Q: What does AM05 give for the (110) TaTiC2 surface in P4/mmm (4.4 Å thick)?
A: The N(E) within ~0.2 eV of EF is 0.357 states/eV per atom.

Task: estimate the LDA result for the (010) SnSiO4 surface in Cmmm (16.1 Å thick).
Answer: electron affinity (EA) 5.9 eV

Task: estimate the PBE result for the (110) antifluorite sodium selenide surface (19.3 Å thick).
Answer: ionisation energy 4.6 eV

Q: What does PBEsol give for the (111) L12 FeNi3 surface in Pm-3m (4.0 Å thick)?
A: The electron work function is 5.1 eV.